Simulation summary

Within HSE06 on r²SCAN+rVV10 geometries, a 6-layer stack of BN in Ab Bc Ca Ab Bc Ca stacking (stacking sequence read from the bottom up, capital letters denote anions) (remark: not checked against measurements) is found to have a share of the CBM partial charge density in layer 5 from the bottom of 37 % and a share of the CBM partial charge density in layer 6 from the bottom of 26 %.